## HfO2, recoiling Hf atom, monoclinic baddeleyite structure, axes a < b < c, β = 99°, bonded to 7 O, 192-atom cell at 0 K, kicked along [-0.6 -0.44 1], 25° from pointing at a bonded neighbour, on a line that passes 0.9 Å from the O atom 2.0 Å ahead, one trajectory after a recoil of 17.2 eV
RPBE on r2SCAN geometries results
remark: not checked against measurements
energy stored in the relaxed damage: 2.86 eV

## WS2, W PKA, 2H, PKA with 6 S neighbours, 150 atoms, T = 0 K, r2SCAN+rVV10 lattice, direction [1 -0.71 -0.29 -0.73], 24° from the closest bond vector, passing 1.0 Å from the S atom 2.2 Å ahead, one run with E_PKA = 18.8 eV
HSE06 on r2SCAN geometries results
remark: not checked against measurements
energy stored in the relaxed damage: 10.27 eV